Computed values

r²SCAN predicts that CdCsErTe3 (Cmcm, #63) (uniaxial strain ∥ [001]: -0.75%) has a largest spin moment on one atom of 2.842 μB.
AM05+SOC predicts that Ti4IrCo (P4/mmm) (remark: doubtful: the run may have ended in a false, metastable or unconverged electronic or spin state) has a largest spin moment on one atom of 0.002 μB.